4H-SiC (space group P63mc), Cl on C's site next to interstitial F, 4H polytype, charge +1, spin 1/2, on the hexagonal site of C, about C1 symmetry, nucleus: Si with 4 C at 1.87 to 1.91 Å, 3.13 Å from the atom with the most spin
functional: HSE06
remark: the isotropic part lacks core polarization
smallest-magnitude principal value of the ²⁹Si hyperfine tensor: -26.7 MHz
²⁹Si A-tensor principal component of second-largest magnitude: -26.9 MHz
²⁹Si principal hyperfine coupling constant of largest magnitude: -32.7 MHz

alpha-quartz silica, Si-site Re (Re_Si), charge +2, spin 1/2, about C2 symmetry, nucleus: Si with 4 O at 1.58 to 1.72 Å, 3.27 Å from the atom with the most spin, mean of 2 alike
functional: HSE06
remark: the isotropic part lacks core polarization
smallest-magnitude principal value of the ²⁹Si hyperfine tensor: -9.67 MHz
²⁹Si A-tensor principal component of second-largest magnitude: -9.70 MHz
²⁹Si principal hyperfine coupling constant of largest magnitude: -14.2 MHz

β-silicon nitride (space group P6_3/m), Si-site vanadium, charge -1, spin 1, about Cs symmetry, nucleus: Si with 4 N at 1.68 to 1.75 Å, 2.95 Å from the atom with the most spin
functional: HSE06
remark: the isotropic part lacks core polarization
smallest-magnitude principal value of the ²⁹Si hyperfine tensor: -11.2 MHz
²⁹Si A-tensor principal component of second-largest magnitude: -11.7 MHz
²⁹Si principal hyperfine coupling constant of largest magnitude: -13.8 MHz

diamond cubic silicon (space group Fd-3m), Pt–Li complex (Pt_Si–Li_i), charge 0, spin 1/2, about C1 symmetry, nucleus: Si with 4 Si at 2.35 to 2.36 Å, 3.86 Å from the atom with the most spin, mean of 2 alike
functional: HSE06
remark: the ground state is unsure; the isotropic part lacks core polarization
smallest-magnitude principal value of the ²⁹Si hyperfine tensor: -19.9 MHz
²⁹Si A-tensor principal component of second-largest magnitude: -20.9 MHz
²⁹Si principal hyperfine coupling constant of largest magnitude: -31.4 MHz